Calculated properties

| compound | space group | case | theory | remark | result |
|---|---|---|---|---|---|
| ordered In0.2Al0.8N | I-4, No. 82 | - | PET-OMat-S (machine-learned potential) | - | Voigt–Reuss–Hill shear modulus 105.9 GPa; Hill Young's modulus E_H 264.6 GPa; second-order elastic constant C11 289.6 GPa; second-order elastic constant C12 101.0 GPa; second-order elastic constant C13 134.7 GPa; second-order elastic constant C33 263.1 GPa |
| Pb2STe | C2/m | (001) surface, 7.2 Å film | hybrid DFT (HSE06) | - | E_vac − E_VBM 4.22 eV |
| HfTi3VN5 | R3m, No. 160 | Mn_V, site fraction 1/4 | DFT (r2SCAN) | doubtful: the cells may be in different spin or electronic states, so their differences needn't come from the stated change | energy of substitution 0.68 eV |
| MnAl2Ge | Cmcm | - | PET-OMat-S (machine-learned potential) | - | Voigt–Reuss–Hill shear modulus 60.46 GPa; Hill Young's modulus E_H 155.1 GPa; Voigt-Reuss-Hill Poisson ratio ν_VRH 0.282; polycrystalline P-wave velocity 6.258 km s⁻¹; polycrystalline shear wave velocity 3.445 km s⁻¹; elastic-constant Debye temperature T_D 465.7 K |
| ZrTiI4 | - | sheet | hybrid DFT (HSE06) | - | E_vac − E_CBM 3.70 eV |
| Bi2Te3-type In2Te3 | - | - | r2SCAN+SOC | - | mean density of states in a window of roughly ±0.4 eV centred on E_F 0.285 states/eV per atom |
| WMoSiGe3 | Cm | (010) surface, 9.8 Å film | vdW-DF3-opt2 | doubtful: it includes the strain energy of another functional's geometry | specific surface energy 2.33 J m-2 |
| CaCu6As2 | P4/mmm | neutral Cu-on-As antisite, 36-atom cell | DFT (r2SCAN) | - | mean outward relaxation of the nearest neighbours around the defect -0.029 angstrom; max. displacement of host atoms 0.357 angstrom |
| RbCaH2F | P4/mmm, No. 123 | Mg_Ca, site fraction 1/6 | DFT (PBEsol) | - | computed largest gap near E_F 2.760 eV; computed occupied-unoccupied gap 2.760 eV |
| spinel MgV2O4 | - | Ca_V, Ca doping level: 25% | hybrid DFT (HSE06) | not the ground state | cell spin magnetic moment 5 μ_B; maximum site-projected spin moment 1.575 μ_B |
| Bi2Si3O9 | P63/m, No. 176 | Re_Si, site fraction 1/6 | DFT (r2SCAN) | doubtful: two programs disagree under PBEsol | energy of substitution 7.01 eV |
| NbMo2(10-10) slab | P-3m1, No. 164 | 7.8-Å-thick slab | DFT (r2SCAN) | - | mean nearest-neighbour distance 2.630 angstrom; z_max − z_min of the slab's atomic positions 6.299 angstrom; min. internuclear distance 2.560 angstrom |
| Hf4ZrSe8Te2 | P3m1 | neutral Hf vacancy (site 2 of 4), 45-atom cell, from the pure elements | PET-MAD-S 1.6 (machine-learned potential) | doubtful: it includes the strain energy of another functional's geometry | E_f 5.36 eV |
| TaAu2Cu(110) slab | P4/mmm, No. 123 | 8.2-Å-thick slab | MS1 | doubtful: it includes the strain energy of another functional's geometry | specific surface energy 1.73 J m-2 |
| NiCu5Al6(010) slab | Cmmm, No. 65 | 12.3-Å-thick slab | hybrid DFT (HSE06) | doubtful: the k-mesh, or the interpolation on it, may be too coarse | workfunction 4.61 eV |
| Sr2CuF6 | Cmce | neutral Sr vacancy, 36-atom cell | hybrid DFT (HSE06) | - | computed occupied-unoccupied gap 0.474 eV; maximum site-projected spin moment 0.816 μ_B |
| Ru3CuAl8 | Immm, No. 71 | - | hybrid DFT (HSE06) | doubtful: it includes the strain energy of another functional's geometry | heat of formation -0.65 eV/atom |
| MnSnSb2O8 | Cmmm, No. 65 | - | DFT (PBEsol) | not the ground state | wavenumber of the lowest-lying optical phonon at the Brillouin zone centre (negative if imaginary) 116.9 cm⁻¹ |
| Hf2Ir2CoNiAl2 | P-4m2 | Ga substituting for Al, 25% Ga | PBEsol+DMFT | - | largest lasting magnetic moment of any d shell in the paramagnetic regime 0.742 μ_B; maximum equal-time d-shell moment 1.552 μ_B |
| Sr3La4O9 | R3 | - | DFT (r2SCAN) | - | unit-cell parameter a 6.197 angstrom; lattice parameter c 26.86 angstrom |
| CaZn | R-3m, No. 166 | Al_Zn, site fraction 1/14 | hybrid DFT (HSE06) | - | energy of substitution -0.08 eV |
| Rh3Ni(111) slab | Pm-3m, No. 221 | 6.4-Å-thick slab | DFT (LDA) | - | mean density of states in a window of roughly ±0.2 eV centred on E_F 1.900 states/eV per atom; spin polarization near the Fermi level -9.16 %; maximum site-projected spin moment 0.708 μ_B |
| Fe15Co | Pm-3m, No. 221 | V_Fe[0] (site 3 of 4), 32 atoms per supercell | SOGGA | - | mean density of states in a window of roughly ±0.4 eV centred on E_F 0.976 states/eV per atom; spin polarization near the Fermi level 22.90 %; cell spin magnetic moment 67.4 μ_B; maximum site-projected spin moment 2.357 μ_B |
| MgPd5Zn2 | I4/mmm | (100) surface, 10.2 Å film | r2SCAN+D3(BJ)+SOC | doubtful: it includes the strain energy of another functional's geometry | specific surface energy 1.92 J m-2 |
| Mg4Pd2Sn5 | P2/m, No. 10 | Ga_Sn (site 2 of 3), site fraction 1/15 | DFT (r2SCAN) | doubtful | energy of substitution -0.01 eV |
| FeCo2B | - | (010) surface slab, thickness ~10 Å, Mn replacing the outermost Co atoms | hybrid DFT (HSE06) | - | computed band gap 0.00 eV |
| Co2Al3(10-11) slab | R-3m, No. 166 | 7.1-Å-thick slab | DFT (r2SCAN) | - | mean nearest-neighbour distance 2.394 angstrom; z_max − z_min of the slab's atomic positions 5.881 angstrom; min. internuclear distance 2.326 angstrom |
| ordered In0.25Al0.625Ga0.125P0.75Sb0.25 | Pm, No. 6 | - | PET-OMAD-S (machine-learned potential) | - | polycrystalline P-wave velocity 5.399 km s⁻¹; polycrystalline shear wave velocity 2.908 km s⁻¹; elastic-constant Debye temperature T_D 337.2 K |
| U2Co2Al | P4/mbm | (100) surface, 7.0 Å film | GAM | doubtful | net spin moment 0.77 μB per atom |
| In2Al5P2As5 | Cm, No. 8 | P_In[0] (next to 4 As), 42-site supercell, all Δμ = 0 relative to the elemental phases | SevenNet-0 (machine-learned potential) | - | E_f 0.94 eV |
| Sr4Bi2O | I4/mmm, No. 139 | - | DFT (r2SCAN) | - | conduction-band effective mass 0.23 mₑ |
| KNaTeBr6(11-20) slab | P312, No. 149 | 3.7-Å-thick slab | DFT (LDA) | doubtful: it includes the strain energy of another functional's geometry | specific surface energy 0.35 J m-2 |